Within DFT-PBEsol, the hafnium titanium vanadium oxide HfTiV<sub>2</sub>O<sub>8</sub> [C222, No. 21] (remark: doubtful: the cell and its end members may not have kept one structure) is found to have an excess enthalpy over a mechanical mixture of I-4m2 TiVO<sub>4</sub> and I-4m2 HfVO<sub>4</sub> of 0.066 meV/atom.
A (001)-oriented surface of MnP-type platinum monosilicide (5.9 Å film) was studied in DFT-r2SCAN, where its density of electronic states g(E) within roughly 0.2 eV on either side of the Fermi level equals 0.499 states/eV per atom.
Neutral Si on the Pt site in zirconium platinum silicide ZrPtSi [Pnma, No. 62] (24-atom cell) was studied in TPSS, where its computed E<sub>gap</sub> (HOMO-LUMO) equals 0.000 eV.
Measurements on MgSiO3 (R-3) find a formation enthalpy of -1490 kJ/mol (ilmenite, 298 K). Within RPBE, magnesium metasilicate ilmenite (remark: doubtful: it includes the strain energy of another functional's geometry) is found to have an E<sub>f</sub> of -2.51 eV per atom.
A (010)-oriented surface of Mo-Mn compound MoMn [Cmmm, No. 65] (12.7 Å film) was studied in DFT-PBEsol, where its γ<sub>surf</sub> equals 2.89 J/m2.
A (100)-oriented surface of lithium silver chloride LiAg<sub>3</sub>Cl<sub>4</sub> [C2/m, No. 12] (12.8 Å film) was studied in MS2, where its ionisation energy equals 6.19 eV.
Within PET-MAD-S 1.6 (machine-learned potential), Al1 Cu2 In1 O16 W4 [C2, No. 5] is found to have a volume per atom of 11.1 Å³/atom.
Within DFT-HSE06, ordered In<sub>0.5</sub>Ga<sub>0.5</sub>S [R3m, No. 160] is found to have a computed direct band gap of 1.792 eV.
Within DFT-r2SCAN, a (001)-oriented surface of zirconium dodecaboride [Fm-3m, No. 225] (11.1 Å film) is found to have an electron work function of 5.27 eV.
A (101)-oriented surface of strontium nickel arsenide SrNi<sub>2</sub>As<sub>2</sub> [I4/mmm, No. 139] (3.8 Å film) was studied in DFT-PBEsol, where its average nearest-neighbor distance ⟨d<sub>NN</sub>⟩ equals 2.405 angstrom, its slab thickness between the outermost nuclei equals 2.973 angstrom and its shortest interatomic distance equals 2.271 angstrom.
Within DFT-PBEsol, a neutral P vacancy in Ga2PSb [P3m1] (36-atom cell) is found to have a mean outward relaxation of the nearest neighbours around the defect of -0.557 angstrom and a largest displacement magnitude among host-lattice atoms of 2.200 angstrom.
Within DFT-r2SCAN, magnesium scandium sulfide thiospinel is found to have a hole effective mass (harmonic mean over directions) of 0.595 m₀.
Neutral interstitial Li in ordered CdS<sub>0.5</sub>Te<sub>0.5</sub> [P3m1, No. 156] (under -0.75% of biaxial strain in the (0001) plane (on the ordered crystal's own axes), 36-atom cell, from the pure elements) was studied in PBEsol+D3(BJ) (remark: doubtful: it includes the strain energy of another functional's geometry), where its defect formation enthalpy ΔH<sub>f</sub> equals -0.49 eV.
PdNiGeSi [Pmm2] was studied in MACE-MPA-0 (machine-learned potential) (remark: without LO-TO splitting), where its highest-frequency Γ mode without LO–TO splitting equals 267 cm-1.
As2 In6 P3 Sb1 [P31m, No. 157] was studied in r²SCAN+rVV10, where its longitudinal sound velocity v<sub>l</sub> (polycrystalline) equals 4.371 km s⁻¹, its transverse sound velocity v<sub>t</sub> of the polycrystalline aggregate equals 2.352 km s⁻¹ and its Debye temperature from elastic wave velocities equals 258.3 K.
A neutral Al vacancy (site 1 of 3) in Al3GaO6 [R3] (40-atom cell, from the pure elements) was studied in DFT (LDA) (remark: doubtful: it includes the strain energy of another functional's geometry), where its defect formation enthalpy ΔH<sub>f</sub> equals 12.58 eV.